Simulation summary

DFT (PBE) predicts that the (100) surface of FeCoNi (space group I4mm) (3.7 Å film) has a magnetization M of 1.9 μB/atom.
LAK predicts that orthorhombic ordered Ta₀.₅Nb₀.₅TiO₄ (space group Pmmm) has a magnetization M of 0.2 μB/atom.
DFT (PBE) gives the (112̄0) surface plane of trigonal CoIrRu (space group P3m1) (6.6 Å film) a magnetization M of 0.5 μB/atom.
DFT (PBE) gives the (112̄0) surface plane of rhombohedral CoRh (space group R3̄m) (6.6 Å film) a magnetization M of 1.3 μB/atom.
PBE+D3(BJ) predicts that an atomically thin sheet of monoclinic AlSe₄V (space group P2/m) (1 layer) has a magnetization M of 0.0 μB/atom.
rev-vdW-DF2 gives an atomically thin sheet of orthorhombic Br₂CrGaS₂ (space group Pmm2) (2 layers) a magnetization M of 0.5 μB/atom.
DFT (LDA) gives the (100) surface of Mn2FeSn (space group Ama2) (4.2 Å film) a magnetization M of 2.1 μB/atom.
PBE+D3(BJ) gives an atomically thin sheet of hexagonal vanadium disulfide (space group P6₃/mmc) (1 layer) a magnetization M of 0.3 μB/atom.